First-principles data

We ran DD-r²SCAN + one-dimensional multiphonon theory with HSE06 coupling on a vacancy of Hf next to a vacancy of O in monoclinic HfO2 (space group P21/c) (on the O site with 3 Hf neighbours at a mean 2.08 Å, net spin 2 μB at charge +2 and 1 μB at charge +1) (remark: the host also self-traps holes; from an extrapolated curve; such values missed their lab check badly, and real capture can be far faster) and found that its hole capture cross-section σp at 300 K via direct multiphonon emission, defect charge q = +1 before capture is 2.9e-17 cm².
When one impact of a neutral 25 eV Ar atom on HF-dosed α-quartz SiO₂(0001) (9.7 geminal silanols nm⁻², 2.8 HF nm⁻²) (incident along the normal, on a line that passes 1.49 Å from H 2.4 Å above the top and 1.65 Å from O 1.6 Å above the top, slab at 0 K) is calculated with r²SCAN molecular dynamics (remark: not checked against measurements; one trajectory, not a mean), the exit angle of the H2O (loose before the impact) ejected from the front (from the normal, the lower of its 2 distinct values) is 41 degrees, the exit angle of the H2O (loose before the impact) ejected from the front (from the normal, the higher of its 2 distinct values) is 58 degrees, the polar exit angle θf of scattered Ar, measured from the normal is 45 ° and the angle through which the reflected Ar projectile is deflected from its original direction is 135 °.
We ran DD-PBE0 on HSE06 geometries on Sb on the N site in w-AlN (charge -1, spin 1/2, about Cs symmetry, nucleus: N with 4 Al at 1.84 to 1.90 Å, 3.22 Å from the atom with the most spin) and found that its a_iso(¹⁴N) is 31.9 MHz, its ¹⁴N dipolar HFCC A_dip (A∥ = A_iso + 2A_dip) is 2.07 MHz, its e²Qq/h (¹⁴N) is -0.32 MHz and its Voronoi atomic spin population ρ is 0.059 electrons.
We ran LC-ωPBE-D3(BJ)/SMD//B3LYP-D4 on the wet-etch step in which aqueous H₂O₂ breaks the In-O bond of the In₂O₃ cluster model InF₂(H₂O)-OIn(OH)₂(H₂O) while keeping its own O-O bond (3 further explicit waters, etchant at 1 mol/L, a path on which the metal first binds the new group) (remark: this method missed its lab check; in ωB97M-V/SMD it lies below a neighboring minimum, so is no barrier from that side; includes the metal's uptake of water; the metal may hold too few waters; forms with a further bridge, which can be much lower, were left out) and found that its G_rel of the 2nd TS (H transfer, 25 °C, reference: reactants at infinite separation) is -58.4 kJ/mol.
When a bilayer of GaSe-type GaInS2 (S-Ga-In-S from the bottom) on GaSe sliding from AbbA BaaB to AbbA CbbC stacking (sites lettered from the bottom, anions in capitals, strained to a common lattice) is calculated with r²SCAN+rVV10 (remark: not checked against measurements; the shear stress is rough), the peak interlayer shear stress (out of AbbA BaaB stacking) is 296 MPa.
When a free-standing (-111) film of 6 cation layers cut from monoclinic (P21/c) ZrO2 (bare, doped with 1 Ca for Zr and 1 O vacancy per 44 Å² cell, dopants in the second cation layer) is calculated with one-shot HSE06 on r²SCAN+rVV10 orbitals and geometries (remark: not checked against measurements; includes a move of the O vacancy to the surface; the k-mesh can miss a band edge), the depth of the valence band maximum below the vacuum level of the face near the dopants is 6.92 eV, the ionization potential on the side away from the dopants is 7.59 eV, the electron affinity χ on the dopant side is 1.89 eV, the surface electron affinity on the side of the slab furthest from the dopant atoms is 2.56 eV and the computed bandgap energy (counting any surface states) is 5.03 eV.
We ran PBEsol on rescaled r²SCAN geometries on an unsupported nanowire of diameter 0.96 nm with its axis along [100], made of cubic Al₂Au (space group Fm3̄m, no. 225) (24 atoms per repeat, as Al16Au8, 300 K, current along the wire) (remark: not checked against measurements) and found that its ballistic electrical conductance for a chemical potential shift of -0.2 eV is 6.26 G₀, its ballistic electrical conductance for a chemical potential shift of -0.1 eV is 4.74 G₀, its ballistic electrical conductance for a chemical potential shift of +0.1 eV is 4.26 G₀ and its ballistic electrical conductance for a chemical potential shift of +0.2 eV is 3.21 G₀.
We ran r²SCAN on Al on the La site neighboring interstitial H in hexagonal La₂O₃ (charge +1) and found that its average Bader charge of 2 La atoms 4.6 Å from the defect center is 2.11 e.
We ran LC-ωPBE-D3(BJ)/SMD//B3LYP-D4 on the aqueous cleavage of the Sn-O bond of Sn(CH3)2(OH)-OSn(OH)2CH3 (a cluster model of a tin-oxo resist) by F⁻ (3 further explicit waters, etchant at 1 mol/L, a path on which the metal first binds the new group) (remark: this method missed its lab check; includes the metal's uptake of water; the metal may hold too few waters; forms with a further bridge, which can be much lower, were left out) and found that its G_rel of the reactant complex (RC) at 25 °C, with the infinitely separated reactants set to zero is 13.9 kJ/mol, its free energy ΔG at 25 °C of the first activated complex, in which Sn-F forms as Sn-O breaks, taking the separated reactants as zero is 21.1 kJ/mol, its Gibbs free energy of the intermediate (bond intact, new non-water ligand on the metal) relative to the separated reactants at 25 °C is -0.3 kJ/mol and its Gibbs free energy of the product complex relative to the separated reactants at 25 °C is 18.0 kJ/mol.
We ran RPBE//rev-vdW-DF2 on the reaction C2* → 2 C* on Al/Cu-terminated θ-CuAl2(101) (remark: the surface itself rearranges) and found that its activation energy from the adsorbed reactant is 1.60 eV.
When the aqueous reaction between the NH₂O⁻ anion and SiH₃-H that breaks the Si–H bond (3 further explicit waters, etchant at 1 mol/L, associative path) is calculated with ωB97M-V/SMD//B3LYP-D4 (remark: this method missed its lab check), the electronic energy change on forming the reactant complex from the isolated reactants is -15.2 kJ/mol, the ΔEel(separated reactants → TS1, Si–O formation + H transfer) is 0.5 kJ/mol, the electronic energy of INT (adduct) relative to infinitely separated reactants is -44.5 kJ/mol, the Eel(TS2, Si–H breaking and H transfer) − Eel(separated reactants) is 26.7 kJ/mol and the relative electronic energy of the product complex (separated reactants set to zero) is -96.4 kJ/mol.
When an In atom (bonded to 5 O at 2.07 to 2.33 Å; 2.9 Å from the defect's centre; 2.2 Å into the amorphous InGa3Zn2O8 from the interface) at a Ga vacancy with added 2 H (charge -1; 2.9 Å into the amorphous InGa3Zn2O8 from the interface) in a stack of all-amorphous HfO₂-on-InGa₃Zn₂O₈ stack is calculated with HSE06 ΔSCF (remark: atoms' shifts narrowly missed their lab check; one small model of the interface; includes a wider rearrangement of the stack), the ΔBE (In 3d, same atom, with defect minus without) is -0.07 eV.
When an O atom (bonded to 1 Ga and 3 Zn; 3.82 Å from the defect) at an O vacancy (charge +2; the missing O was bonded to 4 Zn; nearest metals Zn at 2.1 Å, Zn at 2.6 Å, Zn at 2.8 Å, Zn at 2.9 Å and Ga at 3.5 Å) in amorphous 1:3:6 indium-gallium-zinc oxide is calculated with HSE06 on r²SCAN geometries (remark: such values missed their lab check; a learned potential made the glass), the electric quadrupole coupling constant C_Q of the O-17 nucleus is -1.78 MHz.
We ran HSE on N on O's site with added H near the interface of amorphous SiO2 on amorphous InGaZnO4 (model 2) (3.5 Å into the amorphous InGaZnO4 from interface 2) (remark: one site in one model; includes a wider rearrangement of the stack; the passivant doesn't stay bonded at the defect; its depth differs with its charge; not checked against measurements) and found that its energy required to remove the H atom to a free neutral atom at fixed defect charge +3 is 3.47 eV.
When the gas-phase formation of SiH(CH₃)₂(OCH₂CH₃) and CH₄ from SiH(CH₃)₃ and CH₃CH₂OH by protonolysis is calculated with PBE0-D3(BJ)//ωB97X-D3(BJ) (remark: the same calculation in ωB97M-V missed its lab check on activation energies), the activation enthalpy at 298 K relative to the separated reactants on the singlet surface is 165.0 kJ/mol.
We ran B3LYP-D4/C-PCM on the 2nd TS for Si-Ge cleavage with HF₂⁻(aq) as the etching species and the Si(GeH₃)(OH)₂-GeH₃ cluster standing in for SiGe (6 further explicit waters, etchant at 1 mol/L, associative path; at this point: Si-Ge breaks) and found that its internuclear distance of the scissile Si–Ge bond to the leaving group is 3.024 angstrom and its absolute value of the imaginary frequency is 106 cm⁻¹.